Calculated properties

## amorphous SiO2 with 4.1 OH per nm², C atom (in a molecule with no bond to the surface; bonded to 2 O and C) of intact adsorbed tBuCOOH, coverage 0.69 per nm²
r²SCAN on r²SCAN+rVV10 geometries results
remark: one small patch, and a learned potential made the glass; the surface is metastable, as it has a lower form; less sure, as electrons probably drifted into a level that the hole pulls down
Bader charge on C in the core-hole state, including the charge of the hole: 0.48 e
adsorbate's uptake of Bader electrons in response to core ionisation (overstates the charge transfer): 0.10